DFT results

r²SCAN predicts that ZnMn₂Se₄ [Fd-3m, No. 227] has an energy of the lowest plasmon mode of 17.99 eV.
r²SCAN gives ordered FeRh₂Ga₀.₅Al₀.₅ [P4/mmm, No. 123] an energy of the lowest plasmon mode of 17.67 eV and an energy width ΔE of the hyperbolic window of 0.00 eV.
r²SCAN predicts that Ti3B3N [Cmcm] has an energy of the lowest plasmon mode of 21.81 eV and an energy width ΔE of the hyperbolic window of 0.00 eV.
r²SCAN gives Ta₄Cu₃ [P6/mmm, No. 191] an energy of the lowest plasmon mode of 18.16 eV and an energy width ΔE of the hyperbolic window of 0.00 eV.